Relaxed structures from a DFT study of interstitial O in MgO (Fm-3m)

They can include metastable forms, forms that only their symmetry keeps from distorting, and reference structures, such as a clean host or a free molecule. Many lattices were held, and may come from another functional. Learned potentials proposed many of the starting structures, and made any amorphous part.

A supercell with the defect (39 Mg and 40 O atoms), relaxed in r2SCAN:
79
Lattice="-6.3057 4.2038 -6.3057 4.2038 6.3057 -6.3057 6.3057 -4.2038 -6.3057" pbc="T T T"
Mg 2.101 4.206 -14.726
O 4.21 4.203 -14.706
Mg 6.307 4.219 -14.719
O 2.088 6.303 -14.721
Mg 4.208 6.298 -14.705
Mg 6.318 2.092 -12.757
O 8.479 2.1 -12.685
O 0.001 2.107 -12.609
Mg 2.094 2.112 -12.616
O 4.214 2.107 -12.601
Mg -0.005 4.192 -12.603
O 2.092 4.208 -12.616
Mg 4.201 4.205 -12.596
O 6.305 4.196 -12.601
O -0.002 6.304 -12.576
Mg 2.108 6.306 -12.602
O 4.202 6.306 -12.617
Mg -0.001 8.436 -12.592
O 6.712 1.693 -10.921
Mg 6.315 -0.143 -10.521
O 8.478 -0.073 -10.51
O 0.03 -0.004 -10.51
Mg 2.098 0 -10.505
O 4.212 0.015 -10.507
O -2.114 2.09 -10.509
Mg 0 2.105 -10.511
O 2.069 2.11 -10.506
Mg 4.059 2.119 -10.494
Mg 8.549 2.088 -10.522
Mg -2.088 4.208 -10.508
O -0.003 4.198 -10.51
Mg 2.082 4.231 -10.505
O 4.129 4.28 -10.506
Mg 6.293 4.349 -10.495
O -2.087 6.29 -10.506
Mg -0.002 6.307 -10.508
O 2.083 6.324 -10.51
Mg -2.086 8.384 -10.511
O 0 8.416 -10.506
O 5.895 2.514 -10.095
O 4.2 -2.09 -8.413
Mg 6.3 -2.105 -8.394
O 2.097 -0.002 -8.407
Mg 4.202 0.018 -8.403
O 6.303 0.011 -8.415
Mg -2.123 2.102 -8.405
O -0.013 2.078 -8.426
Mg 2.08 2.107 -8.383
Mg -4.201 4.225 -8.382
O -2.102 4.212 -8.413
Mg -0.002 4.178 -8.424
O 2.09 4.206 -8.414
Mg 4.198 4.21 -8.4
O -4.205 6.309 -8.399
Mg -2.112 6.309 -8.415
O -0.001 6.311 -8.441
Mg 2.124 6.306 -8.425
O 4.128 2.107 -8.331
Mg 6.29 2.115 -8.259
O 6.302 4.28 -8.331
O 0 4.131 -6.379
Mg 4.201 -2.117 -6.308
Mg 2.104 0.007 -6.316
O 4.204 -0.009 -6.297
O -2.105 2.097 -6.297
Mg -0.006 2.084 -6.328
O 2.085 2.088 -6.294
Mg 4.178 2.104 -6.286
O -4.195 4.23 -6.284
Mg -2.085 4.207 -6.305
Mg 2.104 4.2 -6.31
O 4.212 4.205 -6.295
Mg -0.02 0.016 -4.201
O 2.106 0.031 -4.204
Mg -2.119 2.101 -4.201
O -0.008 2.074 -4.2
Mg 2.119 2.089 -4.203
O 0.013 0.017 -2.11
Mg 0.018 -0.003 -0.022

A supercell with the defect (39 Mg and 40 O atoms), relaxed in HSE06:
79
Lattice="-6.3057 4.2038 -6.3057 4.2038 6.3057 -6.3057 6.3057 -4.2038 -6.3057" pbc="T T T"
Mg 2.101 4.206 -14.726
O 4.21 4.203 -14.706
Mg 6.307 4.219 -14.718
O 2.088 6.303 -14.721
Mg 4.208 6.298 -14.705
Mg 6.319 2.09 -12.758
O 8.479 2.1 -12.685
O 0.001 2.108 -12.609
Mg 2.094 2.113 -12.616
O 4.214 2.107 -12.6
Mg -0.005 4.192 -12.603
O 2.092 4.208 -12.616
Mg 4.201 4.205 -12.596
O 6.305 4.196 -12.6
O -0.003 6.304 -12.576
Mg 2.108 6.306 -12.602
O 4.202 6.306 -12.617
Mg -0.001 8.436 -12.592
O 6.705 1.7 -10.914
Mg 6.316 -0.142 -10.522
O 8.478 -0.073 -10.51
O 0.029 -0.005 -10.51
Mg 2.098 0 -10.505
O 4.212 0.015 -10.507
O -2.114 2.09 -10.509
Mg 0 2.105 -10.511
O 2.069 2.11 -10.506
Mg 4.059 2.121 -10.493
Mg 8.549 2.087 -10.523
Mg -2.088 4.208 -10.509
O -0.003 4.198 -10.51
Mg 2.083 4.231 -10.505
O 4.13 4.28 -10.506
Mg 6.292 4.349 -10.494
O -2.087 6.29 -10.506
Mg -0.002 6.307 -10.508
O 2.083 6.325 -10.51
Mg -2.086 8.383 -10.511
O -0.001 8.416 -10.506
O 5.903 2.507 -10.102
O 4.2 -2.089 -8.413
Mg 6.3 -2.105 -8.394
O 2.097 -0.003 -8.407
Mg 4.203 0.018 -8.403
O 6.303 0.011 -8.415
Mg -2.122 2.101 -8.405
O -0.013 2.078 -8.426
Mg 2.08 2.107 -8.382
Mg -4.201 4.225 -8.382
O -2.102 4.212 -8.413
Mg -0.003 4.178 -8.424
O 2.09 4.206 -8.414
Mg 4.198 4.21 -8.4
O -4.206 6.309 -8.399
Mg -2.112 6.309 -8.414
O -0.001 6.311 -8.44
Mg 2.125 6.307 -8.424
O 4.129 2.107 -8.332
Mg 6.289 2.117 -8.258
O 6.301 4.28 -8.331
O 0.001 4.131 -6.379
Mg 4.201 -2.117 -6.307
Mg 2.104 0.006 -6.316
O 4.204 -0.009 -6.297
O -2.105 2.097 -6.297
Mg -0.006 2.084 -6.329
O 2.085 2.088 -6.294
Mg 4.177 2.104 -6.286
O -4.195 4.231 -6.284
Mg -2.085 4.207 -6.305
Mg 2.104 4.2 -6.31
O 4.212 4.205 -6.296
Mg -0.021 0.016 -4.201
O 2.106 0.03 -4.204
Mg -2.119 2.101 -4.201
O -0.008 2.075 -4.2
Mg 2.119 2.089 -4.203
O 0.013 0.017 -2.11
Mg 0.018 -0.002 -0.022

A supercell with the defect (39 Mg and 40 O atoms), relaxed in PBEsol:
79
Lattice="-6.3057 4.2038 -6.3057 4.2038 6.3057 -6.3057 6.3057 -4.2038 -6.3057" pbc="T T T"
Mg 2.101 4.206 -14.726
O 4.21 4.203 -14.705
Mg 6.307 4.219 -14.719
O 2.088 6.304 -14.721
Mg 4.208 6.298 -14.705
Mg 6.316 2.093 -12.758
O 8.478 2.1 -12.684
O 0.001 2.107 -12.609
Mg 2.094 2.113 -12.617
O 4.214 2.107 -12.601
Mg -0.005 4.191 -12.603
O 2.092 4.208 -12.616
Mg 4.201 4.205 -12.596
O 6.305 4.196 -12.601
O -0.002 6.304 -12.573
Mg 2.109 6.305 -12.601
O 4.203 6.305 -12.617
Mg -0.001 8.436 -12.591
O 6.711 1.694 -10.921
Mg 6.313 -0.143 -10.519
O 8.477 -0.072 -10.509
O 0.032 -0.005 -10.51
Mg 2.099 0 -10.505
O 4.212 0.015 -10.507
O -2.114 2.09 -10.509
Mg -0.001 2.105 -10.511
O 2.067 2.11 -10.506
Mg 4.058 2.118 -10.495
Mg 8.55 2.089 -10.521
Mg -2.089 4.208 -10.509
O -0.003 4.198 -10.511
Mg 2.082 4.23 -10.506
O 4.131 4.278 -10.507
Mg 6.294 4.35 -10.496
O -2.088 6.29 -10.505
Mg -0.002 6.307 -10.508
O 2.084 6.324 -10.511
Mg -2.086 8.384 -10.51
O 0 8.416 -10.505
O 5.896 2.513 -10.095
O 4.2 -2.09 -8.413
Mg 6.3 -2.106 -8.394
O 2.098 -0.002 -8.407
Mg 4.203 0.018 -8.402
O 6.303 0.011 -8.415
Mg -2.122 2.102 -8.404
O -0.014 2.078 -8.426
Mg 2.079 2.108 -8.383
Mg -4.201 4.225 -8.382
O -2.102 4.212 -8.413
Mg -0.003 4.179 -8.425
O 2.09 4.206 -8.415
Mg 4.199 4.209 -8.401
O -4.206 6.309 -8.399
Mg -2.113 6.309 -8.414
O -0.001 6.311 -8.443
Mg 2.125 6.306 -8.425
O 4.13 2.106 -8.332
Mg 6.291 2.114 -8.257
O 6.302 4.279 -8.332
O 0 4.132 -6.378
Mg 4.201 -2.117 -6.308
Mg 2.104 0.007 -6.316
O 4.204 -0.009 -6.297
O -2.105 2.097 -6.297
Mg -0.006 2.084 -6.328
O 2.084 2.089 -6.294
Mg 4.177 2.105 -6.285
O -4.194 4.231 -6.284
Mg -2.085 4.207 -6.306
Mg 2.103 4.202 -6.309
O 4.212 4.205 -6.296
Mg -0.02 0.015 -4.201
O 2.106 0.032 -4.204
Mg -2.119 2.101 -4.201
O -0.008 2.072 -4.2
Mg 2.118 2.089 -4.203
O 0.014 0.016 -2.111
Mg 0.019 -0.003 -0.021

A supercell with the defect (39 Mg and 40 O atoms), relaxed in RPBE:
79
Lattice="-6.3057 4.2038 -6.3057 4.2038 6.3057 -6.3057 6.3057 -4.2038 -6.3057" pbc="T T T"
Mg 2.101 4.206 -14.726
O 4.21 4.203 -14.705
Mg 6.308 4.219 -14.718
O 2.088 6.304 -14.721
Mg 4.208 6.298 -14.705
Mg 6.315 2.094 -12.761
O 8.479 2.101 -12.684
O 0.001 2.106 -12.609
Mg 2.094 2.113 -12.617
O 4.214 2.107 -12.601
Mg -0.006 4.191 -12.603
O 2.092 4.208 -12.617
Mg 4.201 4.205 -12.596
O 6.305 4.196 -12.601
O -0.003 6.304 -12.572
Mg 2.109 6.305 -12.601
O 4.203 6.305 -12.617
Mg -0.001 8.435 -12.59
O 6.714 1.692 -10.924
Mg 6.312 -0.144 -10.518
O 8.478 -0.071 -10.508
O 0.033 -0.005 -10.51
Mg 2.1 0 -10.504
O 4.212 0.015 -10.507
O -2.114 2.09 -10.509
Mg -0.002 2.105 -10.512
O 2.065 2.11 -10.506
Mg 4.056 2.117 -10.497
Mg 8.552 2.09 -10.519
Mg -2.089 4.208 -10.509
O -0.004 4.198 -10.511
Mg 2.081 4.23 -10.506
O 4.13 4.278 -10.508
Mg 6.296 4.351 -10.498
O -2.088 6.29 -10.505
Mg -0.002 6.307 -10.508
O 2.084 6.324 -10.511
Mg -2.085 8.385 -10.51
O 0 8.416 -10.505
O 5.894 2.515 -10.092
O 4.201 -2.089 -8.413
Mg 6.3 -2.106 -8.393
O 2.098 -0.002 -8.407
Mg 4.202 0.018 -8.402
O 6.303 0.011 -8.415
Mg -2.122 2.102 -8.404
O -0.015 2.078 -8.426
Mg 2.078 2.108 -8.383
Mg -4.201 4.226 -8.383
O -2.102 4.212 -8.413
Mg -0.003 4.179 -8.425
O 2.09 4.206 -8.415
Mg 4.2 4.208 -8.402
O -4.207 6.31 -8.399
Mg -2.113 6.309 -8.414
O -0.001 6.311 -8.444
Mg 2.125 6.306 -8.426
O 4.129 2.105 -8.332
Mg 6.293 2.113 -8.255
O 6.303 4.279 -8.332
O -0.001 4.132 -6.378
Mg 4.202 -2.117 -6.308
Mg 2.104 0.007 -6.317
O 4.203 -0.01 -6.297
O -2.105 2.097 -6.297
Mg -0.007 2.083 -6.327
O 2.084 2.09 -6.293
Mg 4.177 2.105 -6.284
O -4.193 4.231 -6.284
Mg -2.085 4.207 -6.306
Mg 2.102 4.203 -6.309
O 4.212 4.205 -6.295
Mg -0.019 0.015 -4.202
O 2.106 0.033 -4.205
Mg -2.119 2.101 -4.201
O -0.008 2.072 -4.2
Mg 2.118 2.09 -4.203
O 0.014 0.015 -2.111
Mg 0.02 -0.003 -0.021
